Simulation summary

Compound; Space group; System; Theory; Remark; Energy of substitution [eV]
MoAl5; No. 15; Mn_Al defect (next to 9 Al and 3 Mo), substitution level 1/30; DFT-HSE06; doubtful: it includes the strain energy of another functional's geometry; 0.02
Hf2Nb2In; No. 139; Al_In defect, substitution level 1/5; DFT-r2SCAN; -; -0.07